cyclo[C(CH2CH3)CH2CH2CHCH] adsorbed on Ir(111) | rev-vdW-DF2 | nearest-neighbour C_ads–Ir_surf distance 2.13 Å | maximum C-C bond length within the adsorbate 1.54 Å